compound & space group & case & theory & result \\
\hline
Y2GeO5 & Cmc2_1 & +2% (001) biaxial strain, out-of-plane dimension fixed & HSE06 & calculated band gap 3.94 eV \\
CsLiSnBr4Cl2 & C2 & -3% biaxial strain in the (001) plane & WC & calculated minimum direct band gap 1.959 eV \\